Simulation summary

formula, space group, system, method, remark, result
ordered TiCoSi0.5Ge0.5, "Pm, no. 6", Pm order with 42% unlike pairs, r²SCAN, -, crystal density 6.600 g cm⁻³; mean nearest-neighbour distance 2.397 Å; unit-cell parameter a 6.150 Å; b 3.733 Å; lattice constant c 13.78 Å; interaxial angle β in the conventional cell 90.25 degrees
Pd2In3, "P-3m1, no. 164", +1.2% biaxial strain in the (0001) plane, r²SCAN, -, lattice strain perpendicular to the (0001) planes -0.796 %
PbCN2, "P6_3/mmc, no. 194", -, r2SCAN0, -, computed bandgap 2.08 eV
Ti10B5CSi4, "Pm, no. 6", +0.5% uniaxial strain along [100], PBEsol, -, V/N 13.0 Å^3/atom
Rh2Pd3, "R-3m, no. 166", -, WC, -, DOS near E_F (about ±0.2 eV) 1.710 states/eV per atom
C8H7PO2, "P2_1, no. 4", -, rVV10, doubtful, CBM effective mass 4.27 m0
ordered Hf0.75Zr0.25Fe, "P4/mmm, no. 123", -, r2SCAN-L, -, DOS near E_F (about ±0.4 eV) 0.533 states/eV per atom
Cs2NaMnH6, P-3m1, "+3% biaxial strain in the (0001) plane, other dimensions held", PBEsol, -, net magnetization 0.20 μ_B/atom
C5H10F6N2O4Se2, "P2_1/c, no. 14", -, DD-RSH-CAM, -, computed E_g^dir 8.591 eV
MgRuCo2C, P4/mmm, -1.5% biaxial strain in the (001) plane, PBEsol, -, DOS near E_F (about ±0.2 eV) 0.995 states/eV per atom; spin polarization near the Fermi level -2.76 %; largest single-site spin moment (m_max) 0.172 μB; strain energy 4.229 meV/atom; avg. in-plane stress (+ = tension) -5.020 GPa
Nb2MoWS6Se2, P1, -3% biaxial strain in the (001) plane, r2SCAN-L, "doubtful: the cells may differ in a second way, such as a distortion that only some of them made, so their differences needn't come from the stated change", DOS near E_F (about ±0.4 eV) 0.484 states/eV per atom
TeAs2, P-3m1, -, HSE06+D3(BJ), -, computed bandgap 0.00 eV